Calculated properties

Task: estimate the sX-LDA result for PbZrPI (R3m).
Answer: calculated bandgap energy 0.00 eV

Task: estimate the r2SCAN+SOC result for AuCuZn2 (Pmmn) (-1.6% biaxial strain in the (001) plane).
Answer: calculated bandgap energy 0.00 eV